formula; space group; method; result; measured
K3YPu2Te6; C2/m; r²SCAN+rVV10; "electron effective mass m_n* (density of states) 13 m₀; effective density of states in the conduction band at 300 K 1.1e+21 cm^-3; energy separation to the next conduction band of the same spin 0.00 eV; hole density-of-states effective mass 10 m₀; VB effective density of states at 300 K 8.3e+20 cm^-3; energy offset ΔE to the next same-spin valence band 0.00 eV"; -
GdScGeH; I4/mmm; r²SCAN; cell volume per atom 18 Å³ per atom; -
CaNiGe (calcium nickel germanide); P2_1/c, #14; r²SCAN; formation energy -0.6 eV/atom; -
Li2Cr3PaN6 (lithium chromium protactinium nitride); C2/m, #12; r²SCAN; DOS at E_F with SOC 0.22 per eV per atom; -
CuMnNp2O8; Cmmm; r²SCAN; net spin moment 0.5 Bohr magnetons per atom; -
AgPb5Br12 (silver lead bromide); C2/m, #12; HSE06; calculated energy band gap 1.0 eV; -
CsTl2Cu2F7 (cesium thallium copper fluoride); Immm, #71; r²SCAN; electron band mass 8.00 m₀; -
Sc-Mg-Rh compound ScMgRh4; F-43m, #216; r²SCAN; "reflectivity (450 nm) 66 %; reflectivity (550 nm) 71 %; reflectivity (633 nm) 72 %; reflectivity (650 nm) 71 %"; -
NiIrGa; Cm; r²SCAN; "magnitude of the Ir spin magnetic moment with spin-orbit coupling 0.14 μB; net spin magnetic moment including spin–orbit interaction 0.54 μB per formula unit"; -
DyCo2Ge2 (dysprosium cobalt germanide); I4/mmm, #139; r²SCAN; "real part ε_1 of the complex permittivity for 633 nm light 2.1; imaginary part of the dielectric function at 633 nm 14"; -
AgAlO2 (silver aluminum oxide); P6_3/mmc, #194; HSE06; "calculated min. direct gap 4.09 eV; calculated fundamental gap including spin–orbit effects 2.83 eV"; AgAlO2 (orthorhombic β, Pna21): band gap = 2.95 eV
La-Th-Ni compound LaThNi2; P2_1/m, #11; r²SCAN; "lanthanum 5d density of states at the Fermi energy per eV per lanthanum atom 0.78; lanthanum 4f density of states at the Fermi energy per eV per lanthanum atom 0.085; thorium 6d density of states at the Fermi energy per eV per thorium atom 0.84; thorium 5f density of states at the Fermi energy per eV per thorium atom 0.20; nickel 3d density of states at the Fermi energy per eV per nickel atom 0.27"; -